Computed values

Q: What does HSE06 on r2SCAN geometries give for a Ga atom (bonded to 4 O; 3.39 Å from the defect) at an O vacancy (charge +2; the missing O was bonded to 2 In and 1 Ga; nearest metals In at 2.3 Å, In at 2.5 Å, Ga at 3.0 Å, In at 3.2 Å and Ga at 3.4 Å) in amorphous-phase InGaZnO<sub>4</sub> (remark: such values missed their lab check; a learned potential made the glass)?
A: The quadrupole interaction constant C_Q of the ⁷¹Ga nucleus is -18.2 MHz.

Task: estimate the RPBE on rescaled rev-vdW-DF2 geometries result for substitutional Mg at a site 2.3 Å below the Pd(111) surface (remark: the same calculation in rev-vdW-DF2 missed its lab check on pure metals).
Answer: formation energy of substitutional Mg on the Pd site (referenced to the elemental solids) -2.31 eV and E<sub>segr</sub> from a like site at 4.5 Å depth to this site (negative if exothermic) -0.17 eV